First-principles data

## zinc-blende gallium arsenide, As–Be complex (As(Ga)–Be(Ga)), charge 0, Cs symmetry, local vibrational mode: the 3rd highest of 3
PBEsol at r2SCAN's lattice results
harmonic frequency calculated in the 64-atom host supercell with one k-point: 465 cm^-1